compound; space group; functional; lattice constant a [Å]; lattice constant b [Å]; lattice constant c [Å]; density [g/cm³]; mean distance to the nearest neighbour [Å]; β of the conventional cell [°]
monoclinic WTiMo₂Te₈; Pm, #6; PBE+D3(BJ); 6.413; 3.464; 13.11; 8.259; 2.733; 94.13